Relaxed structures from a DFT study of interstitial H near the interface of amorphous La2O3 on amorphous SiO2

They can include metastable forms and reference structures, such as a clean host or a free molecule. Learned potentials proposed many of the starting structures, and made any amorphous part.

A periodic cell (HLa36O124Si35, charge -1), relaxed in r2SCAN:
196
Lattice="11 0 0 0 11 0 0 0 26.0342" pbc="T T T"
Si 1.387 3.977 -0.002
O 4.499 5.866 0.003
La 4.846 10.525 0.071
O 5.694 8.166 0.318
O 0.923 8.304 0.396
La 1.33 0.977 0.518
O 7.384 10.945 0.584
La 8.696 3.062 0.742
O 9.944 0.548 0.832
O 0.107 3.344 0.767
O 2.715 3.44 0.842
La 10.319 6.509 0.855
O 2.985 10.503 1.159
La 2.789 7.122 1.385
O 6.086 3.354 1.527
O 8.789 5.043 2.168
La 7.234 9.065 2.451
O 5.374 10.632 2.473
O 0.89 6.159 2.572
O 9.499 8.355 2.571
O 8.589 2.124 2.847
La 6.454 5.41 2.757
O 4.096 5.798 2.932
O 1.291 1.027 2.995
La 10.038 0.101 3.284
La 2.708 3.901 3.319
La 6.336 1.629 3.395
O 2.7 8.349 3.417
La 3.14 10.667 3.508
O 6.382 7.567 4.014
O 4.041 2.268 4.111
La 9.595 3.97 4.215
La 0.185 7.625 4.201
O 7.93 10.32 4.376
O 6.933 4.151 4.533
O 0.973 3.731 4.861
O 0.321 9.9 4.906
O 10.101 1.708 5.035
La 4.006 7.195 4.965
O 3.566 4.972 5.605
O 9.972 5.853 5.634
O 6.343 1.511 5.725
La 1.24 1.554 5.734
O 3.008 10.725 6.01
O 1.794 7.39 6.095
La 7.423 8.557 6.058
La 5.322 3.526 6.184
La 8.452 1.018 6.455
La 1.433 5.155 6.768
O 5.269 8.199 6.859
La 1.299 9.473 7.071
O 8.731 3.123 7.572
O 7.366 10.319 7.633
O 10.596 0.209 7.744
O 1.514 2.796 7.699
La 4.854 10.549 7.719
La 8.801 5.628 7.791
O 8.869 7.948 7.803
O 6.268 4.97 8.067
O 5.02 2.026 8.293
O 10.915 5.236 8.616
O 2.798 9.909 8.685
O 2.912 5.391 8.855
La 4.841 6.799 9.047
La 10.572 2.781 9.152
La 9.302 9.829 9.166
La 7.014 2.965 9.267
La 3.162 2.932 9.385
O 5.193 9.142 9.801
O 8.87 1.353 10.028
O 8.563 4.532 10.138
La 1.192 6.053 10.46
O 0.151 8.569 10.511
O 1.144 3.639 10.725
O 2.643 1.204 10.934
La 2.842 9.797 10.911
O 6.146 6.57 11.105
O 3.22 7.268 11.122
O 8.503 9.819 11.405
O 4.176 3.787 11.527
O 6.522 2.371 11.575
La 6.376 8.851 11.694
La 8.053 5.342 12.139
La 8.531 1.131 12.23
Si 5.389 3.15 12.419
O 4.84 10.514 12.48
La 2.005 2.576 12.599
O 10.652 6.23 12.647
La 10.297 8.734 12.646
La 4.271 6.087 12.794
O 0.058 1.388 13.03
O 1.967 5.072 13.127
O 1.563 9.635 13.09
O 8.906 3.341 13.209
O 6.022 4.42 13.187
O 8.192 7.61 13.321
O 4.614 2.067 13.405
Si 4.712 0.462 13.757
Si 0.603 5.609 13.812
O 5.701 7.681 13.891
O 9.485 10.663 14.005
O 3.276 0.216 14.482
Si 10.603 0.727 14.454
Si 2.047 10.141 14.534
O 10.84 4.425 14.642
Si 7.16 7.739 14.579
O 6.015 0.303 14.73
Si 9.514 3.458 14.694
O 0.992 6.813 14.881
O 0.837 10.991 15.245
O 9.959 2.002 15.288
O 3.554 6.29 15.424
O 2.566 8.848 15.38
O 7.382 9.142 15.369
O 8.344 4.092 15.633
O 7.51 6.579 15.658
Si 2.268 7.308 15.761
Si 6.652 10.443 15.964
O 5.733 4.765 16.145
Si 7.317 5.134 16.331
O 3.257 3.961 16.616
Si 4.244 5.248 16.551
O 7.728 0.352 16.765
O 5.433 9.991 16.929
O 2.061 7.241 17.352
O 1.085 2.635 17.602
O 7.724 5.164 17.907
O 4.342 6.102 17.917
Si 2.53 3.323 17.953
Si 8.28 1.115 18.08
O 9.899 1.231 18.128
O 7.632 2.595 18.205
O 3.513 2.117 18.445
Si 3.221 7.143 18.512
Si 5.183 9.62 18.487
Si 10.861 2.447 18.648
O 3.988 8.567 18.637
O 9.915 3.775 18.694
Si 8.306 3.949 18.811
O 2.308 4.493 18.971
O 6.599 9.043 19.085
O 4.814 10.978 19.282
O 7.81 0.343 19.41
Si 3.807 1.158 19.706
O 2.562 6.754 19.9
Si 7.602 9.887 20.044
O 0.439 2.137 20.144
O 2.445 0.464 20.248
O 9.069 9.238 20.278
O 7.917 4.163 20.359
H 0.665 4.763 20.504
Si 2.043 5.282 20.539
O 4.476 2.042 20.892
Si 1.155 1.004 21.068
O 3.385 4.5 21.148
O 0.059 10.839 21.237
O 0.321 8.229 21.278
Si 10.273 9.44 21.37
O 6.792 10.072 21.428
Si 4.363 3.427 21.737
Si 7.463 3.942 21.882
O 5.852 3.998 21.981
O 1.633 6.031 22.082
Si 1.378 7.565 22.338
O 2.834 8.356 22.285
O 1.725 1.56 22.496
O 8.009 2.51 22.458
O 8.034 5.139 22.801
O 9.512 9.484 22.793
Si 6.304 10.175 22.928
O 3.814 3.071 23.242
O 4.75 9.838 23.218
O 6.413 0.67 23.523
Si 3.84 8.515 23.504
Si 7.559 1.786 23.843
Si 2.555 2.144 23.77
O 0.806 7.947 23.824
O 7.153 9.141 23.838
O 4.875 7.323 23.855
Si 8.736 8.796 23.997
O 8.95 7.216 24.104
Si 8.252 5.75 24.276
O 8.788 0.996 24.584
O 1.514 3.091 24.61
O 0.937 10.477 24.834
O 3.328 1.26 24.893
O 6.959 2.843 24.876
O 3.031 8.794 24.908
O 6.817 6.018 25.03
Si 1.317 8.958 25.013
O 9.174 4.945 25.28
Si 5.489 6.922 25.326
O 9.184 9.428 25.416
La 4.849 3.596 25.686
O 1.37 5.56 25.902
Si 8.82 10.956 25.886

A periodic cell (HLa36O124Si35, charge -1), relaxed in r2SCAN:
196
Lattice="11 0 0 0 11 0 0 0 26.0342" pbc="T T T"
O 4.543 5.738 0.004
La 4.903 10.41 0.047
Si 1.337 3.84 0.089
O 5.709 8.059 0.242
O 0.931 8.146 0.306
La 1.325 0.801 0.47
O 7.423 10.711 0.604
O 9.987 0.299 0.845
La 8.707 2.941 0.772
O 2.721 3.32 0.836
La 10.294 6.417 0.871
O 0.103 3.241 0.953
O 3.013 10.393 1.083
La 2.785 6.997 1.372
O 6.051 3.248 1.561
O 8.76 4.956 2.173
O 5.376 10.539 2.438
La 7.229 8.949 2.475
O 0.869 6.076 2.57
O 9.506 8.28 2.583
O 8.583 2.001 2.843
La 6.439 5.285 2.773
O 1.281 0.873 2.939
O 4.082 5.709 2.925
La 10.033 0.001 3.304
La 2.716 3.789 3.316
La 6.328 1.517 3.433
O 2.687 8.258 3.387
La 3.131 10.584 3.479
O 6.374 7.457 4.044
O 4.033 2.159 4.095
La 9.635 3.89 4.191
La 0.192 7.548 4.212
O 7.887 10.25 4.371
O 6.951 4.008 4.54
O 0.991 3.627 4.865
O 0.294 9.812 4.948
O 10.093 1.642 5.039
La 4.005 7.129 4.958
O 3.576 4.898 5.6
O 10.012 5.765 5.617
O 6.273 1.388 5.783
La 1.217 1.474 5.795
O 2.995 10.648 5.956
O 1.81 7.335 6.103
La 7.402 8.534 6.08
La 5.331 3.477 6.203
La 8.438 1.008 6.48
La 1.435 5.095 6.764
O 5.238 8.185 6.855
La 1.306 9.41 7.079
O 8.716 3.106 7.58
O 10.591 0.198 7.723
O 1.495 2.767 7.724
O 7.374 10.293 7.652
La 4.849 10.578 7.668
La 8.805 5.609 7.771
O 8.898 7.931 7.777
O 6.267 4.973 8.039
O 5.009 2.039 8.305
O 10.911 5.222 8.605
O 2.762 10.078 8.665
O 2.9 5.394 8.845
La 4.83 6.803 9.039
La 10.557 2.794 9.188
La 9.321 9.821 9.159
La 7.006 2.991 9.289
La 3.15 2.931 9.404
O 5.137 9.161 9.767
O 8.843 1.383 10.04
O 8.545 4.575 10.135
La 1.181 6.081 10.45
O 0.145 8.587 10.484
O 1.126 3.679 10.741
La 2.849 9.853 10.882
O 2.616 1.253 10.971
O 6.136 6.619 11.092
O 3.201 7.295 11.092
O 8.513 9.85 11.391
O 4.147 3.844 11.518
O 6.487 2.407 11.578
La 6.368 8.905 11.652
La 8.045 5.405 12.148
La 8.491 1.157 12.247
Si 5.362 3.21 12.41
O 4.857 10.612 12.399
La 1.965 2.634 12.615
O 10.623 6.291 12.648
La 10.287 8.784 12.643
La 4.261 6.156 12.784
O 0.014 1.422 12.98
O 1.943 5.147 13.134
O 1.575 9.693 13.069
O 8.903 3.381 13.158
O 6.007 4.486 13.154
O 8.153 7.707 13.323
O 4.584 2.138 13.406
Si 4.749 0.524 13.705
Si 0.569 5.664 13.813
O 5.649 7.833 13.839
O 9.496 10.688 14.023
Si 10.598 0.786 14.429
O 3.35 0.214 14.476
Si 2.066 10.209 14.505
O 6.117 0.384 14.6
O 10.811 4.468 14.621
Si 7.098 7.832 14.571
Si 9.472 3.512 14.662
O 0.931 6.861 14.909
O 0.883 0.113 15.196
O 9.943 2.061 15.248
O 3.497 6.353 15.386
O 2.513 8.908 15.379
O 7.339 9.204 15.423
O 8.279 4.167 15.536
O 7.348 6.593 15.571
Si 2.221 7.371 15.748
Si 6.718 10.608 15.92
O 5.614 4.744 16.038
Si 7.213 5.142 16.287
Si 4.235 5.384 16.542
O 7.774 0.531 16.715
O 3.12 4.265 16.912
O 5.444 10.314 16.885
O 2.105 7.322 17.363
O 1.036 2.809 17.737
O 7.523 5.237 17.838
O 4.496 6.371 17.799
O 9.908 1.32 18.14
Si 8.272 1.355 18.052
O 7.728 2.839 18.144
Si 2.421 3.5 18.163
Si 3.382 7.404 18.385
Si 5.213 9.905 18.425
O 3.975 8.882 18.488
O 3.477 2.378 18.646
Si 10.774 2.549 18.753
O 9.888 3.863 18.899
Si 8.265 4.31 19.047
O 6.572 9.235 19.032
O 4.835 0.212 19.297
O 7.793 0.502 19.359
O 2.037 4.528 19.364
Si 3.779 1.303 19.81
H 8.623 5.572 19.784
O 2.944 6.919 19.837
Si 7.616 10.048 19.983
O 0.403 2.166 20.225
O 9.059 9.332 20.204
O 2.439 0.521 20.268
O 7.452 3.7 20.43
Si 2.558 5.513 20.526
Si 1.116 1.003 21.083
O 4.367 2.14 21.073
O 3.88 4.81 21.137
O 0.318 8.199 21.172
O 0.074 10.794 21.223
Si 10.257 9.418 21.304
O 6.851 10.191 21.407
O 1.501 5.92 21.699
Si 4.385 3.507 21.929
Si 7.404 3.672 22.004
Si 1.323 7.465 22.212
O 2.846 8.08 22.224
O 1.644 1.514 22.533
O 5.847 3.756 22.539
O 7.992 2.249 22.572
O 9.546 9.35 22.749
O 8.131 4.879 22.805
Si 6.314 10.027 22.884
O 4.758 9.628 23.064
O 3.434 3.344 23.243
Si 3.859 8.325 23.436
O 6.376 0.429 23.696
O 0.814 7.735 23.727
O 7.167 8.914 23.692
Si 2.432 2.155 23.79
O 4.875 7.132 23.813
Si 8.751 8.611 23.913
Si 7.555 1.544 23.952
O 8.998 7.035 23.981
Si 8.299 5.584 24.241
O 8.822 0.764 24.617
O 1.312 2.898 24.726
O 0.945 10.302 24.738
O 3.368 1.295 24.797
O 3.032 8.64 24.812
Si 1.325 8.784 24.921
O 6.979 2.579 25.021
O 6.857 5.894 24.977
O 9.198 4.824 25.306
Si 5.521 6.781 25.289
O 9.17 9.199 25.365
La 4.863 3.46 25.676
O 1.337 5.415 25.921
Si 8.855 10.721 25.902

A periodic cell (HLa36O124Si35, charge -1), relaxed in r2SCAN:
196
Lattice="11 0 0 0 11 0 0 0 26.0342" pbc="T T T"
Si 1.364 3.892 0.059
La 4.884 10.431 0.056
O 5.702 8.064 0.286
O 0.926 8.191 0.362
La 1.332 0.868 0.459
O 7.402 10.822 0.584
O 9.961 0.436 0.813
La 8.71 2.972 0.764
O 2.734 3.36 0.826
O 0.116 3.288 0.902
La 10.312 6.434 0.891
O 3.007 10.439 1.091
La 2.797 7.019 1.377
O 6.081 3.261 1.515
O 8.772 4.974 2.181
O 5.373 10.549 2.44
La 7.241 8.977 2.457
O 0.891 6.084 2.587
O 9.514 8.296 2.578
O 8.588 2.037 2.848
La 6.443 5.308 2.755
O 1.29 0.93 2.925
O 4.091 5.721 2.925
La 10.049 0.035 3.281
La 2.707 3.811 3.309
La 6.335 1.535 3.412
O 2.706 8.281 3.39
La 3.122 10.607 3.482
O 6.387 7.482 4.016
O 4.044 2.186 4.087
La 9.621 3.908 4.208
La 0.203 7.57 4.21
O 7.91 10.268 4.354
O 6.943 4.045 4.528
O 0.989 3.649 4.869
O 0.342 9.845 4.904
O 10.108 1.647 5.027
La 4.015 7.138 4.956
O 3.579 4.911 5.598
O 10.007 5.789 5.623
O 6.306 1.417 5.755
La 1.23 1.493 5.784
O 3.014 10.677 5.971
O 1.815 7.345 6.091
La 7.413 8.533 6.058
La 5.332 3.48 6.186
La 8.456 1.001 6.463
La 1.447 5.108 6.766
O 5.258 8.18 6.849
La 1.32 9.423 7.071
O 8.738 3.107 7.554
O 7.376 10.295 7.63
O 10.604 0.164 7.704
O 1.507 2.77 7.72
La 4.867 10.565 7.675
La 8.817 5.611 7.774
O 8.886 7.927 7.765
O 6.284 4.96 8.049
O 5.019 2.024 8.292
O 10.927 5.229 8.608
O 2.797 9.995 8.668
O 2.919 5.397 8.847
La 4.854 6.799 9.052
La 10.571 2.805 9.184
La 9.312 9.806 9.151
La 7.021 2.968 9.26
La 3.167 2.934 9.401
O 5.19 9.154 9.795
O 8.873 1.359 10.018
O 8.587 4.519 10.136
La 1.202 6.074 10.458
O 0.112 8.53 10.465
O 1.147 3.658 10.737
La 2.896 9.839 10.889
O 2.663 1.237 10.962
O 6.18 6.595 11.089
O 3.235 7.289 11.114
O 8.505 9.832 11.39
O 4.183 3.838 11.507
O 6.522 2.402 11.558
La 6.389 8.863 11.695
La 8.07 5.368 12.136
La 8.526 1.158 12.226
Si 5.395 3.195 12.396
O 4.868 10.555 12.454
La 2.002 2.609 12.624
O 10.651 6.252 12.643
La 10.296 8.755 12.625
La 4.274 6.113 12.809
O 0.034 1.438 13.021
O 1.537 9.71 13.005
O 1.97 5.112 13.127
O 8.862 3.371 13.247
O 6.033 4.46 13.164
O 8.208 7.654 13.338
O 4.614 2.12 13.377
Si 4.711 0.516 13.72
Si 0.601 5.638 13.814
O 5.727 7.668 13.904
O 9.473 10.693 13.986
O 3.252 0.281 14.402
Si 10.59 0.758 14.442
Si 2.039 10.189 14.452
O 10.847 4.437 14.623
Si 7.181 7.772 14.602
O 6.003 0.361 14.704
Si 9.508 3.489 14.719
O 0.976 6.851 14.881
O 0.832 0.004 15.203
O 2.604 8.876 15.226
O 9.949 2.023 15.289
O 3.538 6.327 15.41
O 7.329 9.192 15.378
O 8.383 4.152 15.695
O 7.597 6.652 15.703
Si 2.276 7.37 15.711
Si 6.596 10.498 15.956
O 5.77 4.894 16.111
Si 7.348 5.206 16.369
Si 4.276 5.325 16.562
O 7.661 0.378 16.794
O 3.379 4.037 16.788
O 5.341 10.098 16.898
O 2.105 7.476 17.307
H 1.557 4.981 17.7
O 0.955 2.7 17.783
O 4.394 6.302 17.863
O 7.672 5.205 17.971
Si 8.197 1.169 18.093
O 9.804 1.291 18.121
Si 2.261 3.698 18.08
O 7.517 2.635 18.183
Si 3.279 7.345 18.429
O 3.336 2.41 18.506
Si 5.122 9.85 18.485
O 3.943 8.783 18.707
Si 10.73 2.469 18.776
O 9.763 3.785 18.922
Si 8.157 3.956 18.887
O 6.531 9.215 19.05
O 4.758 0.243 19.217
O 7.789 0.433 19.471
Si 3.702 1.408 19.668
O 2.053 4.158 19.752
O 2.661 6.783 19.785
Si 7.583 9.953 20.037
O 9.04 9.255 20.242
O 2.412 0.6 20.254
O 0.192 2.063 20.287
O 7.619 4.082 20.413
Si 2.488 5.411 20.628
O 4.388 2.258 20.901
Si 1.087 0.986 21.093
O 3.943 4.983 21.237
O 0.256 8.104 21.245
O 0.132 10.695 21.249
Si 10.249 9.367 21.343
O 6.799 10.065 21.441
Si 4.408 3.564 21.838
O 1.492 5.872 21.854
Si 7.46 3.798 21.985
Si 1.31 7.432 22.284
O 2.827 8.085 22.256
O 5.897 3.792 22.413
O 1.615 1.514 22.544
O 8.048 2.35 22.474
O 8.148 4.989 22.823
O 9.498 9.376 22.772
Si 6.277 10.078 22.927
O 4.722 9.687 23.145
O 3.509 3.298 23.178
Si 3.84 8.352 23.467
O 6.37 0.556 23.582
Si 2.458 2.171 23.755
O 4.892 7.186 23.832
O 0.798 7.761 23.788
O 7.136 9.036 23.82
Si 7.573 1.639 23.862
Si 8.722 8.692 23.979
O 8.949 7.115 24.072
Si 8.289 5.643 24.289
O 8.802 0.82 24.553
O 1.369 2.974 24.686
O 3.367 1.315 24.798
O 0.947 10.332 24.771
O 7.021 2.697 24.919
O 3.02 8.645 24.854
O 6.835 5.898 25.01
Si 1.315 8.814 24.969
O 9.208 4.87 25.319
Si 5.506 6.805 25.311
O 9.182 9.294 25.408
La 4.875 3.481 25.648
O 1.359 5.47 25.917
Si 8.835 10.826 25.881
O 4.517 5.754 26.029

A periodic cell (HLa36O124Si35, charge -1), relaxed in r2SCAN:
196
Lattice="11 0 0 0 11 0 0 0 26.0342" pbc="T T T"
O 4.575 5.746 0.032
Si 1.356 3.86 0.081
La 4.912 10.425 0.083
O 5.74 8.07 0.278
O 0.952 8.182 0.357
La 1.321 0.824 0.48
O 7.41 10.756 0.613
La 8.716 2.976 0.816
O 2.725 3.32 0.845
O 9.978 0.338 0.871
O 0.113 3.234 0.911
La 10.318 6.452 0.951
O 3.017 10.423 1.096
La 2.803 7.031 1.414
O 6.048 3.266 1.571
O 8.769 4.985 2.208
La 7.247 8.995 2.521
O 5.379 10.566 2.457
O 0.876 6.11 2.629
O 9.544 8.349 2.659
La 6.429 5.325 2.797
O 1.246 0.869 2.928
O 8.567 2.024 2.87
O 4.088 5.754 2.941
La 10.033 0.036 3.337
La 2.709 3.847 3.346
O 2.668 8.296 3.413
La 6.306 1.563 3.472
La 3.132 10.632 3.493
O 6.392 7.484 4.045
O 3.956 2.145 4.094
La 9.613 3.96 4.268
La 0.232 7.612 4.299
O 7.883 10.298 4.406
O 6.916 4.012 4.539
O 0.985 3.679 4.885
O 10.094 1.702 5.049
La 4.018 7.216 4.999
O 0.312 9.883 5.076
O 3.598 4.966 5.601
O 9.975 5.854 5.642
O 6.219 1.414 5.811
La 1.203 1.529 5.8
O 3.109 10.504 5.936
La 7.449 8.544 6.116
O 1.833 7.439 6.206
La 5.334 3.552 6.273
La 8.411 1.078 6.476
La 1.494 5.133 6.831
O 5.294 8.199 6.835
La 1.409 9.555 7.149
O 8.685 3.174 7.549
La 4.911 10.648 7.622
O 10.625 0.361 7.708
O 1.498 2.802 7.687
O 7.405 10.345 7.654
La 8.824 5.675 7.852
O 8.908 7.99 7.857
O 6.316 5.039 8.002
O 5.052 2.099 8.32
O 10.935 5.215 8.641
O 2.78 10.853 8.706
O 2.892 5.437 8.8
La 4.812 6.755 9.013
La 10.53 2.813 9.141
La 9.384 9.951 9.144
La 6.996 3.071 9.339
La 3.039 2.382 9.449
O 4.943 9.156 9.645
O 8.829 1.456 10.018
O 8.56 4.587 10.191
O 0.309 8.924 10.412
La 1.307 5.896 10.484
O 1.145 3.54 10.747
La 2.743 9.82 10.846
O 6.109 6.623 11.046
O 3.194 7.247 11.072
O 2.54 1.098 11.285
O 8.527 9.972 11.319
O 4.061 3.64 11.451
La 6.354 8.956 11.477
O 6.461 2.322 11.565
La 8.008 5.432 12.248
La 8.504 1.226 12.253
Si 5.3 3.111 12.367
O 4.856 10.568 12.352
La 10.3 8.867 12.559
La 1.945 2.656 12.737
O 10.628 6.36 12.683
La 4.296 6.171 12.778
O 10.928 1.504 13.002
O 8.118 7.874 13.008
O 5.898 4.435 13.057
O 1.959 5.202 13.078
O 1.579 9.638 13.104
O 8.732 3.434 13.387
O 4.637 2.051 13.457
Si 4.773 0.425 13.695
O 5.631 7.933 13.66
Si 0.589 5.688 13.805
O 9.508 10.696 14.039
Si 7.115 7.751 14.299
Si 10.578 0.827 14.45
O 3.402 0.119 14.508
O 10.905 4.398 14.533
Si 2.065 10.195 14.524
O 6.143 0.186 14.594
Si 9.488 3.574 14.808
O 7.421 6.243 14.781
O 0.958 6.803 14.971
O 0.915 0.187 15.159
O 9.947 2.077 15.326
O 7.367 8.941 15.39
O 3.551 6.418 15.465
O 2.437 8.921 15.468
Si 2.22 7.367 15.806
O 8.581 4.329 15.909
Si 6.771 10.363 15.866
O 5.791 5.021 16.189
Si 7.444 5.478 16.416
O 7.928 0.215 16.626
Si 4.349 5.499 16.633
H 7.824 6.82 16.918
O 5.558 10.127 16.923
O 3.254 4.329 16.991
O 2.067 7.315 17.423
O 1.029 2.932 17.708
O 4.496 6.482 17.915
Si 8.406 0.999 17.957
O 10.015 1.233 18.046
O 7.629 2.391 18.14
O 7.47 4.963 18.076
Si 2.455 3.547 18.167
Si 3.323 7.455 18.456
Si 5.219 9.841 18.469
O 3.423 2.335 18.621
O 3.879 8.954 18.565
Si 10.809 2.493 18.702
O 9.759 3.704 18.91
Si 8.118 3.768 18.866
O 4.906 0.234 19.242
O 6.491 9.086 19.177
O 8.018 0.175 19.284
O 2.052 4.522 19.411
Si 3.81 1.282 19.776
O 2.875 6.949 19.901
Si 7.633 9.842 20.053
O 0.447 2.099 20.158
O 2.503 0.474 20.293
O 7.647 3.804 20.436
O 9.036 9.077 20.357
Si 2.575 5.516 20.567
O 4.429 2.156 21
Si 1.147 0.948 21.062
O 3.928 4.829 21.125
O 0.085 10.736 21.148
O 0.348 8.14 21.258
Si 10.287 9.354 21.373
O 6.889 10.233 21.438
O 1.546 5.875 21.785
Si 4.433 3.505 21.884
Si 7.485 3.696 22.016
Si 1.368 7.424 22.293
O 2.877 8.067 22.279
O 5.911 3.774 22.444
O 1.636 1.504 22.514
O 8.04 2.26 22.562
O 8.185 4.902 22.828
O 9.632 9.406 22.842
Si 6.334 10.066 22.913
O 4.783 9.645 23.085
O 3.494 3.302 23.193
Si 3.893 8.342 23.481
O 6.381 0.485 23.695
O 7.205 8.969 23.717
Si 2.451 2.154 23.766
O 0.859 7.706 23.801
O 4.915 7.155 23.85
Si 7.579 1.578 23.96
O 9.014 7.072 23.974
Si 8.783 8.651 23.963
Si 8.338 5.617 24.272
O 8.827 0.773 24.625
O 1.361 2.956 24.688
O 0.96 10.304 24.745
O 3.364 1.292 24.787
O 3.065 8.662 24.855
O 7.015 2.644 25
O 6.89 5.915 24.991
Si 1.353 8.796 24.967
O 9.239 4.872 25.339
Si 5.553 6.794 25.327
O 9.169 9.216 25.43
La 4.864 3.464 25.713
Si 8.85 10.752 25.932
O 1.359 5.441 25.968

A periodic cell (HLa36O124Si35, net moment 1 μB), relaxed in r2SCAN:
196
Lattice="11 0 0 0 11 0 0 0 26.0342" pbc="T T T"
Si 1.368 3.871 0.054
La 4.911 10.421 0.052
O 5.731 8.069 0.249
O 0.947 8.176 0.323
La 1.346 0.841 0.46
O 7.418 10.804 0.558
La 8.72 2.964 0.748
O 9.981 0.407 0.792
O 2.738 3.327 0.812
O 0.122 3.274 0.9
La 10.329 6.422 0.879
O 3.023 10.418 1.077
La 2.816 7.007 1.365
O 6.106 3.244 1.516
O 8.784 4.96 2.157
La 7.26 8.957 2.449
O 5.394 10.534 2.422
O 0.908 6.073 2.566
O 9.533 8.278 2.555
O 8.609 2.017 2.824
La 6.469 5.292 2.772
O 1.305 0.902 2.915
O 4.11 5.705 2.905
La 10.061 0.014 3.267
La 2.73 3.795 3.301
La 6.359 1.512 3.41
O 2.722 8.265 3.375
La 3.147 10.589 3.47
O 6.409 7.463 4.011
O 4.065 2.167 4.071
La 9.65 3.883 4.183
La 0.216 7.551 4.197
O 7.923 10.25 4.341
O 6.971 4.012 4.53
O 1.008 3.626 4.851
La 4.028 7.12 4.943
O 0.338 9.823 4.901
O 10.12 1.629 5.015
O 3.594 4.891 5.58
O 10.023 5.764 5.606
O 6.31 1.382 5.752
La 1.244 1.469 5.767
O 3.021 10.655 5.959
O 1.828 7.325 6.077
La 7.432 8.512 6.058
La 5.342 3.45 6.177
La 8.467 0.975 6.449
La 1.454 5.085 6.745
O 5.275 8.153 6.837
La 1.323 9.4 7.055
O 8.746 3.07 7.561
O 7.393 10.272 7.631
O 10.605 0.155 7.715
O 1.519 2.746 7.705
La 4.873 10.539 7.663
La 8.821 5.578 7.751
O 8.901 7.901 7.775
O 6.285 4.928 8.039
O 5.025 1.996 8.287
O 10.93 5.198 8.587
O 2.806 9.948 8.651
O 2.921 5.37 8.831
La 4.855 6.769 9.015
La 10.58 2.76 9.165
La 9.322 9.791 9.153
La 7.027 2.938 9.256
La 3.176 2.917 9.378
O 5.192 9.109 9.772
O 8.874 1.329 10.032
O 8.588 4.506 10.117
La 1.186 6.05 10.424
O 0.158 8.549 10.496
O 1.152 3.646 10.724
O 2.639 1.204 10.926
La 2.86 9.796 10.87
O 6.153 6.553 11.087
O 3.212 7.259 11.098
O 8.52 9.796 11.408
O 4.176 3.799 11.52
O 6.535 2.404 11.57
La 6.384 8.836 11.657
La 8.055 5.33 12.111
La 8.52 1.117 12.231
Si 5.394 3.172 12.412
O 4.861 10.535 12.405
La 1.998 2.574 12.579
O 10.667 6.231 12.628
La 10.309 8.73 12.639
La 4.263 6.091 12.763
O 0.014 1.425 12.996
O 1.583 9.678 13.067
O 8.857 3.345 13.235
O 6.013 4.44 13.194
O 1.964 5.053 13.178
O 8.2 7.583 13.344
O 4.623 2.077 13.388
Si 4.764 0.468 13.693
Si 0.587 5.608 13.813
O 5.692 7.699 13.87
O 9.52 10.658 14.026
Si 10.616 0.759 14.434
O 3.372 0.183 14.481
Si 2.081 10.184 14.502
O 6.138 0.316 14.587
Si 7.144 7.726 14.575
Si 9.48 3.471 14.709
O 10.784 4.465 14.661
O 0.963 6.825 14.888
O 0.905 0.091 15.202
O 9.97 2.023 15.288
O 3.541 6.336 15.4
O 2.535 8.881 15.372
O 7.371 9.117 15.393
O 8.313 4.08 15.68
O 7.431 6.56 15.674
Si 2.243 7.343 15.73
Si 6.729 10.503 15.875
O 5.666 4.73 16.168
Si 7.263 5.114 16.348
Si 4.255 5.393 16.576
O 7.837 0.378 16.672
O 3.131 4.28 16.933
O 5.474 10.242 16.867
O 2.098 7.293 17.346
O 0.987 2.87 17.718
O 4.499 6.384 17.834
O 7.617 5.151 17.945
Si 8.303 1.137 18.015
O 9.912 1.312 18.116
O 7.587 2.582 18.145
Si 2.396 3.522 18.161
Si 3.353 7.406 18.386
Si 5.202 9.868 18.409
O 3.931 8.891 18.485
O 3.421 2.368 18.627
Si 10.772 2.534 18.745
O 9.777 3.812 18.899
Si 8.155 3.927 18.863
O 6.539 9.153 19.029
O 4.844 0.212 19.24
O 7.859 0.35 19.346
O 1.978 4.538 19.363
Si 3.777 1.288 19.774
O 2.896 6.929 19.834
Si 7.609 9.911 19.993
O 0.395 2.168 20.206
O 9.056 9.208 20.222
O 2.44 0.513 20.253
O 7.617 4.028 20.385
H 9.394 6.321 20.383
Si 2.526 5.52 20.522
O 4.414 2.139 21.003
Si 1.117 0.994 21.072
O 3.859 4.798 21.076
O 0.347 8.204 21.193
O 0.049 10.798 21.161
Si 10.266 9.402 21.311
O 6.829 10.112 21.387
O 1.499 5.921 21.72
Si 4.406 3.509 21.861
Si 7.462 3.788 21.969
Si 1.348 7.471 22.242
O 2.873 8.077 22.237
O 8.028 2.334 22.45
O 5.889 3.836 22.371
O 1.652 1.523 22.507
O 9.554 9.39 22.75
O 8.166 4.975 22.789
Si 6.311 10.069 22.884
O 4.758 9.67 23.093
O 3.505 3.314 23.194
Si 3.881 8.345 23.453
O 6.39 0.532 23.569
O 0.83 7.75 23.745
O 7.177 9.006 23.736
Si 2.465 2.161 23.763
O 4.92 7.167 23.807
Si 7.58 1.626 23.853
Si 8.76 8.678 23.936
O 8.999 7.102 24.001
Si 8.326 5.639 24.255
O 8.818 0.819 24.537
O 1.36 2.946 24.676
O 0.975 10.322 24.726
O 3.382 1.297 24.776
O 3.051 8.642 24.827
O 7.018 2.692 24.894
Si 1.343 8.806 24.939
O 6.88 5.913 24.98
O 9.24 4.859 25.282
Si 5.543 6.799 25.291
O 9.194 9.279 25.37
La 4.885 3.47 25.684
O 1.381 5.447 25.898
Si 8.852 10.81 25.859
O 4.558 5.748 26.014
